Computed values

orthorhombic NiWO(PO$_4$)$_2$ [Pnma, #62] by HSE06, on the structure from r²SCAN+U, of the electrons alone, at long wavelengths → n$_{max}$ − n$_{min}$ 0.154, real part of the refractive index 1.779